Task: estimate the PBEsol result for K2VBr6 (Fm-3m) (spins alternating (001) planes).
Answer: net magnetic moment 0.0 μB per atom